First-principles data

Within DFT (r2SCAN), TiTaGe (P4/nmm) is found to have a net moment of 0.00 μB/atom.

TlCr<sub>3</sub>S<sub>5</sub> (C2/m) was studied in hybrid DFT (HSE06), where its calculated least direct gap equals 2.00 eV.

Within HSEsol, delafossite CuScO2 (R-3m) is found to have a net moment of 0.00 μB/atom.

the Sc<sub>3</sub>Sb<sub>2</sub>Se (010) surface (Immm) was studied in DFT (r2SCAN) (remark: on (010), N next to Sc, H to Sb and Sc), where its barrier to splitting adsorbed NH3 in r2SCAN equals 1.69 eV, its barrier to splitting gaseous NH3 in r2SCAN equals 0.61 eV, its energy of NH3's fragments side by side in r2SCAN equals 0.29 eV and its transition-state energy for splitting NH3 in r2SCAN equals 0.609 eV.